Within scalar-relativistic CCSD(T), an isolated neutral Tc–Bi atom pair (lowest electronic state found, classical scattering by the repulsive part of the potential, by centre-of-mass energy) (remark: not checked against measurements; less sure, as one determinant describes the pair poorly) is found to have a transport cross section at 100 eV of 5.85 Å², a transport cross section at 300 eV of 3.76 Å², a transport cross section at 1000 eV of 2.14 Å² and a transport cross section at 3000 eV of 1.19 Å².
Within ωB97M(2)//PBE0-D3(BJ), the gas-phase reaction Sc(nPr)3 → Sc(nPr)2 + nPr (remark: not checked against measurements) is found to have a bond-breaking enthalpy at 298 K of 292.4 kJ mol⁻¹.
A surface Si atom (bonded to 3 Si, and to N of the adsorbate; 0.2 Å below the adsorbate-free surface's top heavy atom) beside the adsorbed product of the step Hf(NEtMe)4 → Hf(NEtMe)3* + NEtMe* on bare Si(100) in the p(2×2) buckled-dimer reconstruction (coverage 0.85 per nm²) was studied in r2SCAN+rVV10 (remark: the product may have lower forms), where its shortest Si–Si bond length equals 2.37 Å, its upper end of the Si–Si bond-length range equals 2.41 Å and its Si–N bond length to the adsorbate equals 1.74 Å.
Within PBE0-D3(BJ)//ωB97X-D3(BJ), the gas-phase dissociation HfCl3(OiPr) → HfCl2(OiPr) + Cl (remark: not checked against measurements) is found to have a bond dissociation energy at 0 K of 5.25 eV.
Mo(cyclo[C(CH2CH2)CHCHCHCH]) adsorbed on Mo(110) was studied in rev-vdW-DF2, where its adsorbate net charge from Bader charge analysis equals -1.62 e, its work function change upon adsorption at one adsorbate per 1.12 nm² equals -1.10 eV and its largest harmonic frequency of the adsorbed species equals 3060 cm⁻¹.
Within r2SCAN+rVV10, HF-treated bixbyite In2O3(111) (bare before treatment, 10.1 HF/nm² adsorbed) (1.78 nm² cell) (remark: a rebuilt layer, which a real surface needn't reach; from a provisional projection) is found to have an average ICOHP of uncleaved oxygen–indium back bonds before the surface is modified (raised surface O with 2 added H attached) of -4.21 eV and a mean ICOHP after surface treatment for the intact oxygen–indium back bonds of a lifted surface O attached to 2 added H of -3.46 eV.
Within transition-state theory on rev-vdW-DF2//r2SCAN+rVV10, ZrCl4 adsorbed on a full inhibitor layer of (dimethylamino)trimethylsilane (bound by SiMe3(NMe2) + H* → SiC3H9* + C2H7N; 2.8 per nm²) on a-SiO2 with a surface OH coverage of 4.1 per nm² (1.45 nm² cell) (remark: not checked against measurements; one patch of a glass that a learned potential made; the slab has a lower form; with estimated vibrations) is found to have a common logarithm of k_des in s⁻¹ for the molecularly adsorbed species leaving intact at 150 °C of 12.6.
A surface O atom (bonded to 2 Al, and to Si of the adsorbate; 0.1 Å above the adsorbate-free surface's top heavy atom) beside reacted SiH4 (split into SiH3 (on O) and H (on Al)) on clean amorphous Al2O3 surface (coverage 0.90 per nm²) was studied in r2SCAN+rVV10 (remark: one small patch, and a learned potential made the glass; other products may be lower), where its minimum O–Al bond length equals 1.86 Å, its distance from O to its farthest bonded Al neighbor equals 1.92 Å and its O–Si bond length to the adsorbate equals 1.67 Å.
Within rev-vdW-DF2, the reaction SiH2N(C(CH3)(NCH3))(CH3)* → Me-amd* + SiH2* on Ni(111) (Me-amd: N,N'-dimethylacetamidinate) is found to have a length of the breaking N-Si bond in the transition state of 2.55 Å, a magnitude of the imaginary frequency at the transition state in the rigid-slab approximation of 145 cm⁻¹, a net Bader charge of the adsorbate at the transition state of 0.02 e and a ΔE_ZPE‡ for the forward reaction of -0.05 eV.
Within RPBE on rescaled rev-vdW-DF2 geometries, substitutional O at a top-layer Si site of the Si/Ti-terminated Ti5Si3(0001) surface (remark: the same calculation in rev-vdW-DF2 missed its lab check on pure metals; metastable, as the impurity lies lower away from the site) is found to have an E_sub (O from H2O(g) − H2(g), Si to Si(s)) of -0.68 eV and a solute segregation energy (zero at the corresponding site 5.1 Å deep, negative where this site is more stable) of -2.46 eV.
the gas-phase silylation reaction Al(CH3)2Cl + Si2H6 → Al(SiH3)(CH3)2 + SiH3Cl was studied in ωB97X-D3(BJ), where its entropy of activation at 298 K with respect to the free reactants (singlet channel, 1 bar standard state) equals -171.5 J/(mol K) and its ΔZPVE from the separated reactants to the singlet TS equals 7.0 kJ mol⁻¹.
Within scalar-relativistic Hartree-Fock, an isolated neutral Ar–As atom pair (lowest electronic state found, relative to the separate atoms) (remark: not checked against measurements) is found to have an energy relative to the separated atoms at R = 0.5 Å of 1160.5 eV, an energy relative to the separated atoms at R = 0.6 Å of 635.9 eV, an energy relative to the separated atoms at R = 0.7 Å of 381.2 eV, an energy relative to the separated atoms at R = 0.8 Å of 246.4 eV, an energy relative to the separated atoms at R = 0.9 Å of 166.0 eV and an energy relative to the separated atoms at R = 1 Å of 113.1 eV.
the gas-phase protolysis Ir(EtCp)(cod) + HI → Ir(cod)I + EtCpH (EtCpH: 1-ethylcyclopentadiene, cod: 1,5-cyclooctadiene) was studied in transition-state theory with Eckart tunneling on ωB97M-V//ωB97X-D3(BJ) (remark: this method missed its lab check on rates), where its log₁₀ of the rate coefficient in cm³ molecule⁻¹ s⁻¹ at 100 °C in the high-pressure limit equals -23.9, its log₁₀ of the rate coefficient in cm³ molecule⁻¹ s⁻¹ at 200 °C in the high-pressure limit equals -21.8, its log₁₀ of the rate coefficient in cm³ molecule⁻¹ s⁻¹ at 300 °C in the high-pressure limit equals -20.4 and its log₁₀ of the rate coefficient in cm³ molecule⁻¹ s⁻¹ at 400 °C in the high-pressure limit equals -19.5.
scission of surface-bound Ir(C2H4)(CO)3 into surface-bound Ir(CO)3 and C2H4 on Ir(111) was studied in harmonic transition-state theory on RPBE//rev-vdW-DF2 (remark: a ligand is bound by another atom than usual; an earlier saddle may be higher), where its 200 °C forward rate constant, log10(k/s⁻¹) equals 3.3, its 300 °C forward rate constant, log10(k/s⁻¹) equals 5.1 and its 400 °C forward rate constant, log10(k/s⁻¹) equals 6.5.
the reaction MoF6(g) + 7 SiH2Cl2(g) → MoSi2(s) + 7/2 SiCl4(g) + 3/2 SiF4(g) + 7 H2(g) was studied in ωB97M-V with measured sublimation enthalpies and rev-vdW-DF2's formation energy of the solid (remark: this method missed its lab check), where its ΔH_298K for the reaction equals -10.41 eV.
loss of one I atom from adsorbed SiCl2I2 to the surface, forming SiCl2I* and I*, on Si-terminated TaSi2(10-12) was studied in optB88-vdW//rev-vdW-DF2 (remark: not checked against measurements; the surface itself rearranges), where its ΔE_rxn (species adsorbed separately) equals -1.60 eV.